Calculated properties

hybrid DFT (HSE06) run on BeMgSi2P4 (space group I-4) finished: computed smallest direct gap = 1.976 eV, hole mass (harmonic mean over directions) = 0.398 m_e
DFT (r2SCAN) run on CaMg2AsBi (space group P3m1) (remark: doubtful) finished: mean electron mass = 0.13 electron masses
DFT (r2SCAN) run on potassium sodium cadmium oxide (KNaCdO2) (space group C2/m), on the lattice of RbNaCdO2 (remark: without LO-TO splitting) finished: top optical phonon = 480 cm⁻¹
hybrid DFT (HSE06) run on palladium nickel indium antimonide (PdNi2InSb) (space group P3m1) (remark: without LO-TO splitting) finished: top optical phonon = 272 cm⁻¹
DFT (r2SCAN) run on titanium hafnium antimonide (TiHfSb) (space group I4mm), on the lattice of TiNbSb finished: density of states within about 0.2 eV of the Fermi level = 0.923 states/eV per atom, mean Fermi velocity = 2.514 10⁵ m/s, Drude plasma energy (mean over directions) = 3.223 eV, Drude plasma energy (in the basal plane) = 2.802 eV, Drude plasma energy (along c) = 3.932 eV, resistivity times mean free path, ρλ (mean over directions) = 13.60 10⁻¹⁶ Ω m²
DFT (PBEsol) run on W-Pd-Zn compound WPd6Zn (space group P4/mmm) finished: resistivity at 300 K = 42.7 μΩ cm
r2SCAN+D3(BJ) run on 1T-hafnium diselenide, +3.6% shear strain between [1-100] and [11-20] finished: energy relative to the unstrained cell = 5.238 meV/atom, shear stress = 1.857 GPa
HISS run on La2PtAu (space group P4/mmm) finished: computed band gap = 0.00 eV
HSE12 run on potassium rhodium selenide (KRhSe2) (space group R3m) finished: computed smallest direct gap = 2.350 eV, shear modulus (Hill average) = 32.46 GPa, Young's modulus (Hill average) = 82.52 GPa, elastic constant C11 = 125.4 GPa, elastic constant C12 = 44.19 GPa, elastic constant C13 = 32.51 GPa
OFR2 run on ordered In2SnTe0.5S0.5 (space group I-4), on the lattice of Ga4Sn2TeS finished: computed smallest direct gap = 0.687 eV
DFT-LDA run on Pt-Pd compound Pt3Pd5 (space group R-3m) finished: density of states within about 0.2 eV of the Fermi level = 2.071 states/eV per atom
DFT (r2SCAN) run on Hf3ZrMo6Cr2 (space group R3m) finished: density of states within about 0.4 eV of the Fermi level = 0.592 states/eV per atom
PET-MAD-S 1.6 (machine-learned potential) run on potassium lithium fluoride (KLi5F6) (space group C2/m) finished: volume = 10.1 Å³ per atom
DFT (PBEsol) run on Zr-Co-Ni-Ga compound ZrCoNiGa (space group Imm2) finished: volume = 13.5 Å³ per atom
rVV10 run on HfPt2Se5Te (space group Cm) finished: shear modulus (Hill average) = 17.74 GPa, Young's modulus (Hill average) = 46.01 GPa, Poisson's ratio (Hill average) = 0.297
DFT (r2SCAN) run on BeO (space group I4/m), +4.5% biaxial strain in the (001) plane finished: lowest optical phonon at the zone centre (negative if imaginary) = 262.2 cm⁻¹, mean lattice thermal conductivity at 300 K = 44.05 W/(m K), lattice thermal conductivity across the c axis at 300 K = 33.73 W/(m K), lattice thermal conductivity along the c axis at 300 K = 64.71 W/(m K), mean lattice thermal conductivity at 300 K with a single isotope of each element = 44.12 W/(m K) [measured: unstrained BeO (P63mc): thermal conductivity 2.5 W/(cm K) (approximate); unstrained BeO (bromellite, P63mc): thermal conductivity 370 W/(m K) (in the basal plane); unstrained BeO (wurtzite, P63mc): thermal conductivity 250 W/(m K) (ceramic)]
WC run on KAg2PSe4 (space group I-42m) (remark: doubtful: the gap is so narrow that the bands may be crossed or inverted) finished: computed band gap = 0.12 eV
vdW-DF3-opt2 run on cesium thallium tin fluoride (CsTlSnF6) (space group P312) finished: hole mass (harmonic mean over directions) = 4.957 m_e
r2SCAN+D3(BJ) run on ordered Zr0.5Ti0.5Te2 (space group P2/m), +1.2% biaxial strain in the (100) plane finished: volume = 29.3 Å³ per atom
MACE-MPA-0 (machine-learned potential) run on Ir-In-Al compound Ir2In2Al (space group C2/m) finished: volume = 18.0 Å³ per atom
DFT (PBEsol) run on Zr-Zn-Al compound ZrZnAl2 (space group P4/mmm) finished: volume = 16.5 Å³ per atom
hybrid DFT (HSE06) run on vanadium indium tin carbide (V4InSnC2) (space group P-6m2) finished: volume = 13.0 Å³ per atom
r2SCAN+D3(BJ) run on AgAlSe2 (silver aluminum selenide) (space group P3m1), on the lattice of AgAlS2 finished: static permittivity = 12.5
PBEsol+SOC run on Fe-Ga compound Fe5Ga (space group C2/m) finished: density of states within about 0.2 eV of the Fermi level = 0.603 states/eV per atom, largest spin moment on one atom = 2.326 μB, largest orbital moment on one atom, in size = 0.061 μB